| Crystal | Symmetry | Case | Method | Result | expt. |
|---|---|---|---|---|---|
| BiScSe$_{3}$ | P-1 | - | r²SCAN | hole mass (harmonic mean over directions) 0.441 m_e | - |
| Sr$_{4}$Ba$_{2}$N$_{3}$H$_{3}$ | C2/m | (010) in-plane biaxial strain of +1% | HSE03 | volume 21.0 Å³ per atom | - |
| As$_{2}$S$_{3}$ (arsenious sulfide) | Pnma | - | HSE06+D3(BJ) | calculated band gap 1.82 eV | As2S3 (amorphous): optical gap = 2.34 eV (optical absorption) |
| FeSi$_{5}$ | I4/mcm | - | PBEsol | volume 12.9 Å³ per atom | - |
| RbTlCu2H4 | F-43m | - | r²SCAN-L | energy of formation 0.00 eV per atom | - |
| Pd6Ni | C2/m | - | r²SCAN | largest spin moment on one atom 1.227 μB | - |
| Zn$_{3}$Mg$_{2}$S$_{4}$Se | Imm2 | - | PET-OMAD-S (machine-learned potential) | bulk modulus 64 GPa | - |
| CaSc2FeO6 | R-3 | - | PET-OMat-S (machine-learned potential) | lowest optical phonon at the zone centre (negative if imaginary) 139.3 cm⁻¹ | - |
| InNi$_{6}$Mn | P4/mmm | - | rSCAN | density of states within about 0.2 eV of the Fermi level 0.589 states/eV per atom; spin polarisation near the Fermi level -31.50 %; largest spin moment on one atom 3.606 μB | - |
| BiInRb$_{2}$Cl$_{6}$ | R3 | - | DD-r²SCANH | calculated smallest direct gap 3.950 eV | - |
| CdSiBr$_{6}$ | R-3 | - | WC | elastic constant C33 67.56 GPa; elastic constant C44 16.34 GPa; Poisson's ratio (Hill average) 0.290; longitudinal speed of sound in a polycrystal 3.269 km/s; transverse speed of sound in a polycrystal 1.779 km/s; elastic Debye temperature 199.0 K | - |
| Ga (elemental gallium) | R-3m | - | HSE12s | calculated band gap 0.00 eV | Ga (phase not stated): band gap = 0 eV (a metal, no gap) |